First-principles data

Al7Fe9O24 (space group No. 1) by r2SCAN+U (remark: the magnetic order is undecided) => largest site-resolved magnetic moment 3.91 μ_B, saturation magnetic polarisation J_s 0.44 T, energy change from FM to the most stable non-FM ordering -145 meV per magnetic atom
Bi2CdMnO6 (space group No. 15) by r2SCAN+U (remark: the magnetic order is undecided) => largest site-resolved magnetic moment 2.66 μ_B, saturation magnetic polarisation J_s 0.27 T, energy change from FM to the most stable non-FM ordering 0.0 meV per magnetic atom
Dy2Fe5B4 (space group Fmmm) by DFT-r2SCAN (remark: 4f moments left out; the magnetic order is undecided) => largest site-resolved magnetic moment 2.28 μ_B, saturation magnetic polarisation J_s 0.45 T, absolute DOS spin polarization at E_F 12 %, energy change from FM to the most stable non-FM ordering 3 meV per magnetic atom
Mo2O6W (space group No. 136) by r2SCAN+U => largest site-resolved magnetic moment 1.67 μ_B, saturation magnetic polarisation J_s 0.00 T, energy change from FM to the most stable non-FM ordering -66 meV per magnetic atom